{"formula": "Ir2MgSi(110) surface", "sg": "Fm-3m", "case": "film thickness 8.4 Å", "xc": "r2SCAN", "work function [eV]": 4.53}
{"formula": "β-silver iodide", "sg": "P63mc", "xc": "WC", "calculated widest gap near the Fermi level [eV]": 1.514, "calculated gap between filled and empty levels [eV]": 1.514, "measured": "band gap 2.8 eV (wurtzite, 300 K)"}
{"formula": "HfNbCN", "sg": "R3m", "case": "(11-20) surface, 4.8 Å film", "xc": "PBE", "remark": "doubtful", "density of states within about 0.2 eV of the Fermi level [states/eV per atom]": 0.461}
{"formula": "Ta3Hf2C5", "sg": "Immm", "case": "neutral Ta vacancy (V_Ta) (site 2 of 2), 30-atom supercell", "xc": "PBE", "density of states within about 0.4 eV of the Fermi level [states/eV per atom]": 0.209}
{"formula": "BaH2 (barium hydride)", "sg": "Pnma", "case": "(001) slab, film thickness 11.6 Å", "xc": "PBEsol", "surface energy [J/m2]": 0.51}
{"formula": "TiZr2HfO8", "sg": "P2", "case": "N substitutional on O (N_O) (site 2 of 4), 1 out of 32", "xc": "r2SCAN", "lattice constant a [Å]": 5.592, "lattice constant b [Å]": 5.597, "lattice constant c [Å]": 5.905, "mean distance from the doped site to its 3 nearest neighbours [Å]": 2.093, "change in volume per atom [%]": 0.451}
{"formula": "NbTaHfC3", "sg": "I4mm", "xc": "r2SCAN", "remark": "doubtful: it includes the strain energy of another functional's geometry", "formation energy [eV/atom]": -0.88}
{"formula": "Ni4P2SbAsS4", "sg": "P1", "xc": "SevenNet-l3i5 (machine-learned potential)", "formation energy [eV/atom]": -0.34}